When AlCu5NiRu (Pmm2, orthorhombic) (8 GPa) is calculated with DFT (r2SCAN), the density of states within about 0.2 eV of the Fermi level is 0.699 states/eV per atom.